ZrTa2C [Cmmm], (100) surface, 4.8 Å film; DFT-HSE06; D(E) averaged from about 0.2 eV below to about 0.2 eV above EF 0.412 states/eV per atom